Calculated properties

With r²SCAN+rVV10, we obtain for Pt(MeCp)Me3 adsorbed on fluorinated β-Ga2O3(010), with 2.9 terminal F and 8.7 bridging F per nm² (coverage 0.73 × 10¹⁴ cm⁻², molecular state) (remark: the surface is metastable, as it has a lower form; a bond of the surface opens) an adsorbate net charge from Bader analysis of 0.44 e and a vacuum level shift upon adsorption of -1.38 eV.

Calculations on NbCl5 adsorbed on amorphous SiO2 with 4.1 OH per nm² (coverage 0.69 per nm², intact) with r²SCAN+rVV10 (remark: one small patch, and a learned potential made the glass; the surface is metastable, as it has a lower form) yield an adsorbate net charge from Bader analysis of -0.05 e and a vacuum level shift upon adsorption of 0.32 eV.

Calculations on adsorbed B2H6 on an isolated S-deficient MoS2 monolayer, one out of every 16 upper-face S atoms being absent (coverage 0.72 × 10¹⁴ cm⁻², molecular state) with r²SCAN+rVV10 yield an adsorbate net charge from Bader analysis of -0.02 e and a vacuum level shift upon adsorption of -0.03 eV.

With rev-vdW-DF2, we obtain for CHCC(ads) on W(110) a q_ads (Bader) of -1.92 e, an adsorbate-induced work function change, one adsorbate per 1.14 nm² of -0.14 eV and a largest harmonic frequency of the adsorbed species of 2990 cm-1.

With rev-vdW-DF2, we obtain for cyclo[C(CH2CH3)(O)CCHCHCHCH]* on Mo(321) a q_ads (Bader) of -1.83 e, an adsorbate-induced work function change, one adsorbate per 1.11 nm² of -0.66 eV and a largest harmonic frequency of the adsorbed species of 3096 cm-1.

With r²SCAN+rVV10, we obtain for bare m-HfO2(-111) with adsorbed H2S (coverage 0.76 × 10¹⁴ cm⁻², molecular state) (remark: at best metastable, as a reacted form is lower in r2SCAN+rVV10) an adsorbate net charge from Bader analysis of 0.03 e and a vacuum level shift upon adsorption of -0.13 eV.

Calculations on Ru(PF2)(PF3)2(ads) on Ru(0001) with rev-vdW-DF2 yield a q_ads (Bader) of -0.28 e, an adsorbate-induced work function change, one adsorbate per 1.59 nm² of 0.43 eV and a largest harmonic frequency of the adsorbed species of 853 cm-1.

Calculations on atomic F on F-precovered Rh(111) (13.9 F/nm²) (slab area 1.01 × 10⁻¹⁴ cm² per cell) with rev-vdW-DF2 yield a q_ads (Bader) of -0.50 e, a work function change upon adsorption, ΔΦ of -0.15 eV and a largest harmonic frequency of the adsorbed species of 392 cm-1.

With r²SCAN+rVV10, we obtain for O2 adsorbed on bare bixbyite-structured Y2O3(111) (coverage 0.52 × 10¹⁴ cm⁻², molecular state) an adsorbate net charge from Bader analysis of -0.18 e, a vacuum level shift upon adsorption of 0.02 eV and an adsorbate magnetic moment, Hirshfeld spin analysis, magnitude of 1.78 Bohr magnetons.

Calculations on CHC(ads) on Al3Ta(110) with Al termination with rev-vdW-DF2 yield a q_ads (Bader) of -1.97 e, an adsorbate-induced work function change, one adsorbate per 1.4 nm² of -0.10 eV and a largest harmonic frequency of the adsorbed species of 3053 cm-1.

With rev-vdW-DF2, we obtain for Al(CH3)F(ads) on RuAl(100) with Al termination a q_ads (Bader) of 0.28 e, an adsorbate-induced work function change, one adsorbate per 1.07 nm² of 0.14 eV and a largest harmonic frequency of the adsorbed species of 3007 cm-1.

With r²SCAN+rVV10, we obtain for Pt(PF3)4 adsorbed on hydroxylated α-Al2O3(0001), with 15.3 bridging OH per nm² (coverage 0.73 per nm², intact) an adsorbate net charge from Bader analysis of -0.04 e and a vacuum level shift upon adsorption of 0.25 eV.

With r²SCAN+rVV10, we obtain for CoCp(CO)2 adsorbed on bare Ti(0001) (coverage 0.84 × 10¹⁴ cm⁻², molecular state) (remark: partly dissociated, with a bond stretched by over 18%; may include a change of the slab's magnetic state; the slab's magnetism is unchecked; the slab's magnetism is probably much exaggerated; some Bader basins are ill defined) an adsorbate net charge from Bader analysis of -4.88 e.

Calculations on CH2CH2I adsorbed on Ni(111) with rev-vdW-DF2 (remark: some starts fell apart, so it may be short-lived) yield a q_ads (Bader) of -0.30 e, an adsorbate-induced work function change, one adsorbate per 0.85 nm² of 0.15 eV and a largest harmonic frequency of the adsorbed species of 3072 cm-1.

Calculations on CHCHCCHCH adsorbed on Si-terminated C49-TiSi2(021) (axes a < c < b) with rev-vdW-DF2 yield a q_ads (Bader) of -2.73 e, an adsorbate-induced work function change, one adsorbate per 1.36 nm² of -0.43 eV and a largest harmonic frequency of the adsorbed species of 3019 cm-1.

Calculations on HBr/TiN(100), clean surface (coverage 0.86 × 10¹⁴ cm⁻², molecular state) with r²SCAN+rVV10 (remark: the program warned about an electronic state; at best metastable, as a reacted form is lower in r2SCAN+rVV10) yield an adsorbate net charge from Bader analysis of -0.05 e and an adsorption-induced work function change of -0.22 eV.